Calculated properties

We ran HSE06 (relaxed in HSE06) on an O vacancy in amorphous InGaZnO4 (Fermi level at the conduction band minimum, against ½O2) (remark: a learned potential made the glass; not checked against measurements) and found that its standard deviation of the defect formation energy across sites (q = +2) is 0.59 eV.